Within B2GP-PLYP-D3(BJ)//ωB97X-D3(BJ), the gas-phase dissociative electron attachment e⁻ + CuCp(PF3) → CuCp⁻ + PF3 (remark: not checked against measurements; a structure keeps a stray imaginary mode) is found to have a 0 K thermochemical threshold energy of 1.30 eV.
Within r²SCAN-D4//ωB97X-D3(BJ), the gas-phase dissociative ionization e⁻ + GaHFCl → GaHCl + F⁺ + 2 e⁻ (remark: not checked against measurements) is found to have a 0 K thermochemical threshold energy of 22.89 eV.